Simulation summary

[r2SCAN ΔSCF] hafnon (hafnium silicate), H_i–Y_Hf complex, charge 0, atom: Y with 8 O at 2.15 to 2.40 Å and 1 H at 2.53 Å, part of the defect (remark: such values missed their lab check, which had only other elements): Y 3d XPS chemical shift vs. Y on the Hf site (q = -1) = 0.52 eV, initial-state Y 3d binding-energy shift with respect to the Y_Hf defect with charge -1 = 0.54 eV, final-state relaxation contribution to the Y 3d BE shift (reference: Y on the Hf sublattice at charge -1) = -0.02 eV
[PBEsol ΔSCF on r2SCAN geometries] HfZrO4 [Pc], W on Hf's site next to Y on Zr's site, polar orthorhombic phase, Hf and Zr in alternate (001) planes, charge +1, atom: Y with 8 O at 2.21 to 3.00 Å, part of the defect (remark: such values missed their lab check, which had only other elements): Y 3d XPS chemical shift vs. Y on the Hf site (q = -1) = 0.48 eV
[PBEsol ΔSCF on r2SCAN geometries] monoclinic hafnium oxide [P21/c], Y_Hf–Ti_Hf complex, charge -1, atom: Y with 7 O at 2.16 to 2.35 Å, part of the defect (remark: such values missed their lab check, which had only other elements): Y 3d XPS chemical shift vs. Y on the Hf site (q = -1) = 0.18 eV
[PBEsol ΔSCF on r2SCAN geometries] α-quartz germanium dioxide, Y_Ge–P_Ge complex, charge 0, atom: Y with 4 O at 2.08 to 2.20 Å, part of the defect (remark: such values missed their lab check, which had only other elements): Y 3d XPS chemical shift vs. Y on the Ge site (q = -1) = 0.93 eV
[r2SCAN ΔSCF] cubic yttrium oxide, O_i–Al_Y complex, charge 0, on the Y site with 6 O at 2.25 to 2.33 Å, atom: Y with 7 O at 2.23 to 2.46 Å, 2.5 Å from the defect (remark: such values missed their lab check, which had only other elements): Y 3d core-level shift relative to the same site in the perfect crystal = -0.06 eV, Y 3d binding energy minus its site-averaged value in the defect-free lattice = -0.09 eV, Y 3d BE shift due to initial-state effects, relative to the same lattice site in the pristine bulk = -0.06 eV, ΔE_B(Y 3d) due to final-state effects (vs. the same site in the pristine host) = 0.00 eV